compound	symmetry	system	functional	cleavage energy [J/m^2]
β-InSe	P6_3/mmc	2D sheet, 2-layer	SevenNet-0+D3(BJ) (machine-learned potential)	0.29